DFT results

With r2SCAN on HSE06 geometries, we obtain for an interstitial C atom (Cᵢ) in β-silicon nitride (charge -1, spin 1/2, about Cs symmetry, nucleus: N with 1 C at 1.47 Å and 1 Si at 1.90 Å, part of the defect and with the most spin) (remark: in a test radical the isotropic part was over 25% off the all-electron value) an a_iso(¹⁴N) of 50.9 MHz and a ¹⁴N anisotropic hyperfine constant b (A∥ = a + 2b) of 39.8 MHz.